r2SCAN meta-GGA predicts that a hydrogen interstitial neighboring a substitutional tantalum impurity at the hafnium site (Hᵢ–Ta_Hf) in ZrHfO₄ (Pc) (total magnetic moment 1 μB for q = +1 and 0 μB for q = 0, metastable configuration at q = +1) (remark: one charge is never the lowest (negative U); one vibration describes it poorly; such values missed their lab check) has a mean number of phonons emitted (Huang–Rhys factor) on relaxing in charge state +1 from the charge 0 geometry of 24, a ħω_eff, charge state q = +1, along the +1/0 configuration coordinate of 85 meV and a ħω_eff, charge state q = 0, along the +1/0 configuration coordinate of 58 meV.
HISS gives a substitutional tungsten impurity at the aluminum site (W_Al) in α-Al₂O₃ (R-3c) (net magnetization 1 μB (q = -2), 0 μB (q = -3)) (remark: one charge is never the lowest (negative U); one vibration describes it poorly; a lower state was found; such values missed their lab check) a mean number of phonons emitted (Huang–Rhys factor) on relaxing in charge state -2 from the charge -3 geometry of 43, a ħω_eff, charge state q = -2, along the -2/-3 configuration coordinate of 37 meV, a mean number of phonons emitted (Huang–Rhys factor) on relaxing in charge state -3 from the charge -2 geometry of 36, a ħω_eff, charge state q = -3, along the -2/-3 configuration coordinate of 39 meV and a 0 K emission peak width (FWHM) for capture of a VBM hole by the -3 charge state of 0.57 eV.
DD-r²SCAN predicts that an oxygen vacancy defect neighboring a substitutional fluorine impurity at the oxygen site (v_O–F_O) in alpha-quartz SiO₂ (net magnetization 0 μB (q = +1), 1 μB (q = 0)) (remark: one vibration describes it poorly; such values missed their lab check) has a mean number of phonons emitted (Huang–Rhys factor) on relaxing in charge state +1 from the charge 0 geometry of 43, a ħω_eff, charge state q = +1, along the +1/0 configuration coordinate of 47 meV, a mean number of phonons emitted (Huang–Rhys factor) on relaxing in charge state 0 from the charge +1 geometry of 66, a ħω_eff, charge state q = 0, along the +1/0 configuration coordinate of 36 meV, an emission FWHM at 0 K for electron capture in charge state +1 of 0.61 eV and a 0 K emission peak width (FWHM) for capture of a VBM hole by the 0 charge state of 0.64 eV.
HSE06 hybrid DFT predicts that the nitrogen self-interstitial neighboring a substitutional arsenic impurity at the nitrogen site (Nᵢ–As_N) in wurtzite GaN (P6₃mc) (net magnetization 0 μB (q = +3), 1 μB (q = +2)) (remark: it has rearranged away from the named sites; one charge is never the lowest (negative U); one vibration describes it poorly; from an extrapolated curve; such values missed their lab check) has a mean number of phonons emitted (Huang–Rhys factor) on relaxing in charge state +2 from the charge +3 geometry of 100.